DFT results

- rhombohedral CuInTe$_{2}$ (R3m): PBE electronic density of states near the Fermi level (within about 0.2 eV) 0.124 states/eV per atom